Computed values

gaseous NbOCl, name: chlorooxoniobium; ωB97X-D3(BJ); stockholder (Hirshfeld) charge on Nb: 0.68 e; stockholder (Hirshfeld) charge on O: -0.40 e; stockholder (Hirshfeld) charge on Cl: -0.28 e; Hirshfeld spin density on Nb: 1.97; Hirshfeld spin density on O: -0.02; Hirshfeld spin density on Cl: 0.06
gaseous NbMe3⁻, quartet, anion of: trimethylniobium; ωB97X-D3(BJ); stockholder (Hirshfeld) charge on Nb: 0.22 e; Hirshfeld charge per methyl ligand: -0.41 e; Hirshfeld spin density on Nb: 2.67; Hirshfeld spin density on each methyl ligand: 0.11
gaseous Nb(OH)4, name: tetrahydroxoniobium; ωB97X-D3(BJ); stockholder (Hirshfeld) charge on Nb: 0.88 e; Hirshfeld group charge of each hydroxido ligand: -0.22 e; Hirshfeld spin density on Nb: 0.83; Hirshfeld spin population on each OH ligand: 0.04
gaseous NbO(OH), name: hydroxooxoniobium; ωB97X-D3(BJ); stockholder (Hirshfeld) charge on Nb: 0.66 e; q_Hirshfeld(terminal O on central Nb): -0.43 e; Hirshfeld charge on the OH ligand: -0.22 e; Hirshfeld spin density on Nb: 1.95; integrated spin density on the monoatomic O ligand of the central Nb (Hirshfeld partitioning): 0.00; Hirshfeld spin population on the hydroxo ligand: 0.05
gaseous NbI⁺, quartet, cation of: niobium monoiodide; ωB97X-D3(BJ); stockholder (Hirshfeld) charge on Nb: 0.88 e; stockholder (Hirshfeld) charge on I: 0.12 e; Hirshfeld spin density on Nb: 3.00; Hirshfeld spin density on I: -0.01
gaseous NbO⁻, triplet, anion of: niobium monoxide; ωB97X-D3(BJ); stockholder (Hirshfeld) charge on Nb: -0.48 e; stockholder (Hirshfeld) charge on O: -0.52 e; Hirshfeld spin density on Nb: 2.04; Hirshfeld spin density on O: -0.04
gaseous NbEtCl4⁻, doublet, anion of: tetrachloro(ethyl)niobium; ωB97X-D3(BJ); stockholder (Hirshfeld) charge on Nb: 0.57 e; charge on the ethyl moiety from Hirshfeld population analysis: -0.25 e; minimum Hirshfeld charge on a single Cl atom: -0.36 e; most positive chlorine Hirshfeld atomic charge: -0.29 e; Hirshfeld spin density on Nb: 0.82; ethyl ligand spin population from Hirshfeld analysis: 0.02
gaseous Nb(NtBu)Cl3⁻, doublet, anion of: (tert-butylimido)trichloroniobium; ωB97X-D3(BJ); stockholder (Hirshfeld) charge on Nb: 0.54 e; net Hirshfeld charge on the t-butylimido ligand: -0.40 e; minimum Hirshfeld charge on a single Cl atom: -0.39 e; most positive chlorine Hirshfeld atomic charge: -0.36 e; Hirshfeld spin density on Nb: 0.84; Hirshfeld spin population summed over the atoms of the tert-butylimido (NtBu) ligand: -0.02